Task: estimate the transition-state theory on HSE06-D3(BJ)//r²SCAN+rVV10 result for the reaction Si3H8(g) → Si2H5* + SiH3* (dissociative adsorption) at the two atoms of one dimer (bare Si and bare Si) on H-terminated Si(001)-(2×1) except at the reaction site (A = 2.36 nm² per surface cell) (remark: r2SCAN+rVV10 missed its lab check on barriers; a lower path may exist).
Answer: log10 of the gas-surface reaction rate in s⁻¹ per free site at a reactant gas pressure of 1 Torr and 400 °C 1.7, log10 of the gas-surface reaction rate in s⁻¹ per free site at a reactant gas pressure of 1 Torr and 600 °C 1.5, log10 of the gas-surface reaction rate in s⁻¹ per free site at a reactant gas pressure of 1 Torr and 800 °C 1.5, log10 of the gas-surface reaction rate in s⁻¹ per free site at a reactant gas pressure of 1 Torr and 1000 °C 1.4, log10 k_ads→TS (k in s⁻¹) at 400 °C 8.0 and log10 k_ads→TS (k in s⁻¹) at 600 °C 9.2

Task: estimate the transition-state theory on HSE06-D3(BJ)//r²SCAN+rVV10 with a CCSD(T) cluster correction result for the reaction O-H* + SiH2Me2 → O-SiHMe2* + H2 (first ligand exchange) on amorphous SiO2 with a surface OH density of 4.1 nm⁻² (in-plane supercell area of 1.45 nm²) (remark: r2SCAN+rVV10 missed its lab check on barriers; one patch of a glass that a learned potential made).
Answer: log10 of the pseudo-first-order rate constant (s⁻¹) for reaction of a free site with the gas at 1 Torr and 100 °C -13.7, log10 of the pseudo-first-order rate constant (s⁻¹) for reaction of a free site with the gas at 1 Torr and 200 °C -10.5, log10 of the pseudo-first-order rate constant (s⁻¹) for reaction of a free site with the gas at 1 Torr and 300 °C -8.4, log10 of the pseudo-first-order rate constant (s⁻¹) for reaction of a free site with the gas at 1 Torr and 400 °C -6.9, log10 surface reaction rate constant (s⁻¹, from the adsorbed state, 100 °C) -11.3 and log10 surface reaction rate constant (s⁻¹, from the adsorbed state, 200 °C) -6.4

Task: estimate the transition-state theory on ωB97M-V//r²SCAN+rVV10 with a CCSD(T) cluster correction result for the reaction SnH4(g) → SnH3* + H* (dissociative adsorption) at the two atoms of one dimer (bare Ge and bare Ge) on H-terminated Si(001)-(2×1) except at the reaction site (A = 2.36 nm² per surface cell) (remark: r2SCAN+rVV10 missed its lab check on barriers).
Answer: log10 of the gas-surface reaction rate in s⁻¹ per free site at a reactant gas pressure of 1 Torr and 400 °C 4.2, log10 of the gas-surface reaction rate in s⁻¹ per free site at a reactant gas pressure of 1 Torr and 600 °C 3.9, log10 of the gas-surface reaction rate in s⁻¹ per free site at a reactant gas pressure of 1 Torr and 800 °C 3.7, log10 of the gas-surface reaction rate in s⁻¹ per free site at a reactant gas pressure of 1 Torr and 1000 °C 3.6, log10 k_ads→TS (k in s⁻¹) at 400 °C 10.9 and log10 k_ads→TS (k in s⁻¹) at 600 °C 11.2